| Crystal | Space group | Case | Functional | Remark | Result |
|---|---|---|---|---|---|
| BaGa2Te4 | I422 | elements: metals | r²SCAN+rVV10 | another defect is cheaper | lowest E_f (antisite pair) 3.81 eV |
| potassium niobium nitride (KNbN₂) | P4₁2₁2, #92 | - | r²SCAN | - | calculated density 3.57 g/cm³; energy relative to the most stable decomposition products -234 meV per atom; E_coh 5.22 eV/atom |
| tetrataenite (FeNi) | - | - | r²SCAN | - | formation energy -0.10 eV/atom |
| YSc3Hf5Ge8Se24 | Cm | - | r²SCAN | - | volume 26.1 A^3/atom |
| ruthenium beryllium hydride (RuBe₂H₆) | R3̄, #148 | neutral vacancy on the Ru sublattice | r²SCAN | - | net moment change per monovacancy (ΔM_vac) 0.00 μB |
| magnesium orthoarsenate | P2₁/c, #14 | - | r²SCAN | - | shear modulus μ 39 GPa; Young's modulus of elasticity 100 GPa |
| HfGe₈Si₃Se₂₄ | P1, #1 | (100) surface | r²SCAN+rVV10 | - | E_surf 0.50 J/m² |
| Si₃P₄ | Pmn2₁, #31 | - | LAK | - | magnetic moment 0.00 μB/atom |